{"compound": "GaMnGd3S7", "space_group": "P6_3", "method": "r2SCAN", "average Gd spin moment ms (apportioned from the total) [μB]": 6.99, "average Mn spin moment ms (apportioned from the total) [μB]": 4.76}